DFT results

formula  space group  case  theory  remark  formation energy from the elements [eV/atom]
C18H12N2Se2  P-1  -  rVV10  -  -0.02
Y2MnNi4P3  P-4m2, No. 115  -  MS1  doubtful: it includes the strain energy of another functional's geometry  -0.85
Ca2ZnO3  P-3m1, No. 164  -  r2SCAN  -  -2.59
NaZnAsO4  I-4, No. 82  -  HSE06  -  -1.62
Ca2USb2O10  C2/m, No. 12  -  r2SCAN  -  -2.41
Ta2MoFe  Fm-3m, No. 225  -  PBEsol  -  -0.18
KMg4Bi3  R-3m, No. 166  -  r2SCAN  -  -0.45
Sc2TeSe  R3m  R3m order with 55% unlike pairs  r2SCAN  -  -1.55
BaHOI  P63mc, No. 186  -  r2SCAN  -  -2.10
Ta4SnC2As  P-6m2, No. 187  -  r2SCAN+SOC  -  -0.54
TiNi2Pd  P4/mmm, No. 123  -  SevenNet-0 (machine-learned potential)  doubtful: it relaxed to a cell whose proportions differ from the given one's by over 8%  -0.48
PbHg4S5  I-4m2, No. 119  -  r2SCAN  -  -0.23
CaLa2IrO6  R-3, No. 148  -  PBEsol  -  -2.59
ordered MnGa0.2Al0.8  P4/mmm, No. 123  -  LAK  doubtful: it includes the strain energy of another functional's geometry  -0.18
TaRuCo2  I4/mmm, No. 139  -  PET-OMat-S (machine-learned potential)  -  -0.15
MnPt2Co  I4/mmm, No. 139  -  PBEsol  not the ground state  -0.17